First-principles data

We ran transition-state theory on HSE06-D3(BJ)//r2SCAN+rVV10 on the reaction HfCl4 → HfCl4* (between the inhibitors) at a full inhibitor layer of pinacolborane (bound by HBpin + H* → BC6H12O2* + H2; 3.3 per nm²), less one molecule per cell, on a-HfO2 with an OH site density of 6.7 sites/nm² (cell footprint 1.19 nm², gas pressure set to 10 Pa) (remark: not checked against measurements; from a constrained structure, not a true saddle; one patch of a glass that a learned potential made; the top may be a constrained point on the way into the layer; with estimated vibrations) and found that its log10 of the rate constant from the adsorbed state in s⁻¹ at 250 °C is 12.2.
When the reaction Ru(EtCp)2 → C14H17Ru* + H* (by C-H scission, with the H going to the surface's O; Ru(EtCp)2 = bis(ethylcyclopentadienyl)ruthenium) at a full inhibitor layer of butanethiol (bound by BuSH → C4H9S* + ½ H2; 5.7 per nm²), less one molecule per cell, on Ru(0001) + (2×2)-O_hcp at θ = 1/4 (cell footprint 1.76 nm², gas pressure set to 10 Pa) is calculated with transition-state theory on rev-vdW-DF2//r2SCAN+rVV10 (remark: not checked against measurements; from a constrained structure, not a true saddle; the inhibitors move aside, over an unknown barrier; the reference layer relaxed to a lower form; with estimated vibrations), the log10 of the rate constant from the adsorbed state in s⁻¹ at 250 °C is -21.7.
When the reaction MoCl5 → MoCl4* + Cl* (opening one of the surface's Si-O bonds) on α-cristobalite SiO2(101) with 4.9 OCH3 per nm² (1.63 nm² cell, gas at 10 Pa) is calculated with transition-state theory on rev-vdW-DF2//r2SCAN+rVV10 (remark: this method missed its lab check on sticking probabilities; a lower path may exist; with estimated vibrations), the log10 of the rate constant from the adsorbed state in s⁻¹ at 250 °C is -16.5.
When the reaction Ir(MeCp)(chd) → Ir(MeCp)* + chd* (Ir(MeCp)(chd) = (1,3-cyclohexadiene)(methylcyclopentadienyl)iridium) on bare Cu(111) (0.88 nm² cell, gas at 10 Pa) is calculated with transition-state theory on rev-vdW-DF2//r2SCAN+rVV10 (remark: this method missed its lab check on sticking probabilities; with estimated vibrations), the log10 of the rate constant from the adsorbed state in s⁻¹ at 250 °C is 3.8.
We ran transition-state theory on optB88-vdW//r2SCAN+rVV10 on the reaction Ru(cymene)(chd) → Ru(chd)* + cymene* (Ru(cymene)(chd) = (1,3-cyclohexadiene)(p-cymene)ruthenium) at a full inhibitor layer of bis(dimethylamino)dimethylsilane (bound by SiMe2(NMe2)2 → SiC4H12N* + C2H6N*; 1.1 per nm²), less one molecule per cell, on bare TiN(100) (1.78 nm² cell, gas at 10 Pa) (remark: not checked against measurements; from a constrained structure, not a true saddle; with estimated vibrations) and found that its log10 of the rate constant from the adsorbed state in s⁻¹ at 250 °C is -9.2.
We ran transition-state theory on rev-vdW-DF2//r2SCAN+rVV10 on the reaction GeCl4 → GeCl3* + Cl* (with one of the surface's OH pulled off it and onto the Ge, so that the unit has no bond to the surface) on a-Al2O3 with an OH site density of 7.2 sites/nm² (cell footprint 1.11 nm², gas pressure set to 10 Pa) (remark: this method missed its lab check on sticking probabilities; a lower path may exist; includes a surface proton's move; one patch of a glass that a learned potential made; the saddle may be that of another motion; the slab has a lower form; with estimated vibrations) and found that its log10 of the rate constant from the adsorbed state in s⁻¹ at 250 °C is 5.1.
When the reaction Ta(NtBu)(NMe2)3 → Ta(NtBu)(NMe2)2* + NMe2* (Ta(NtBu)(NMe2)3 = (tert-butylimido)tris(dimethylamido)tantalum) at a full inhibitor layer of butanethiol (bound by BuSH → C4H9S* + ½ H2; 6.1 per nm²), less one molecule per cell, on bare W(110) (1.48 nm² cell, gas at 10 Pa) is calculated with transition-state theory on rev-vdW-DF2//r2SCAN+rVV10 (remark: not checked against measurements; from a constrained structure, not a true saddle; the reference layer relaxed to a lower form; with estimated vibrations), the log10 of the rate constant from the adsorbed state in s⁻¹ at 250 °C is -51.0.